First-principles data

Calculations on the recoil ejection of SiF from the surface of β-Si3N4(0001) with 6.0 NH2 and 6.0 NH per nm², then modified (NH2 replaced by F: 0.7 per nm²) (kick along the outward normal to the group SiF as a whole, which has 3 Si-N bonds to the surface and whose Si lies 2.32 Å below the highest atom, 1.50 nm² cell at 0 K, one trajectory after a recoil of 21.81 eV) with r2SCAN molecular dynamics yield an E_kin,⊥(SiF) at t = 62.81 fs of 2.24 eV, an E_kin,⊥(SiF) at t = 82.31 fs of 0.98 eV, an E_kin,⊥(SiF) at t = 110.78 fs of 0.57 eV and an E_kin,⊥(SiF) at t = 145.65 fs of 0.48 eV.